First-principles data

In2Ga3P5 (indium gallium phosphide) in Imm2, No. 44 by DFT-PBE → hole mass (harmonic mean over directions) 0.175 m_e, shear modulus (Hill average) 41.34 GPa, Young's modulus (Hill average) 103.2 GPa
Zr4S6TeSe, sheet by DFT-PBEsol (remark: doubtful: the gap is so narrow that the bands may be inverted) → hole mass (harmonic mean over directions) 0.158 m_e
Cd2MgZnS3Te in Pm by DFT-PBE → hole mass (harmonic mean over directions) 0.322 m_e
Y2TaNbO8 in P2 by DFT-PBE → hole mass (harmonic mean over directions) 1.855 m_e, energy of mixing from YNbO4 and YTaO4 in the P2/c structure 0.250 meV/atom
ZnSiO3 in R32, No. 155 by DFT-PBE (remark: doubtful) → hole mass (harmonic mean over directions) 1.335 m_e
Ga2AlPAs2 in Pm, No. 6 by DFT-PBEsol → hole mass (harmonic mean over directions) 0.157 m_e
rhombohedral BN by non-SCC DFTB+LJ (tight binding) → hole mass (harmonic mean over directions) 0.981 m_e
InGaS3 (indium gallium sulfide) in R3c, No. 161 by DFT-PBEsol → hole mass (harmonic mean over directions) 0.611 m_e, shear modulus (Hill average) 23.47 GPa, Young's modulus (Hill average) 64.28 GPa, elastic constant C11 134.6 GPa, elastic constant C12 79.85 GPa, elastic constant C13 48.70 GPa
LiAg3Br4 in C2/m by DFT-PBE (remark: doubtful) → hole mass (harmonic mean over directions) 0.770 m_e
BaSrF2Cl2 in Imma, No. 74 by PBE+D3(BJ) → hole mass (harmonic mean over directions) 1.526 m_e
GeBi2Te4 in R3m by DFT (r2SCAN) → hole mass (harmonic mean over directions) 0.281 m_e
MgAl2Se4 spinel by DFT-PBEsol → hole mass (harmonic mean over directions) 0.615 m_e, shear modulus (Hill average) 27.23 GPa, Young's modulus (Hill average) 72.17 GPa, elastic constant C11 86.90 GPa, elastic constant C12 59.75 GPa, elastic constant C44 43.26 GPa
La2YScO6 (lanthanum yttrium scandium oxide) in R3, No. 146 by PW91 (remark: doubtful) → hole mass (harmonic mean over directions) 2.101 m_e
CdCl2-type MgCl2, two-dimensional crystal, 2L by WC → hole mass (harmonic mean over directions) 6.397 m_e
Sc2TaNbO8 (scandium tantalum niobium oxide) in P1, No. 1 by DFT-PBEsol → hole mass (harmonic mean over directions) 3.711 m_e, energy of mixing from ScTaO4 and ScNbO4 in the Pc structure 0.503 meV/atom
Na2CuAgCo4O8 in P-1 by DFT (r2SCAN) (remark: doubtful) → hole mass (harmonic mean over directions) 2.740 m_e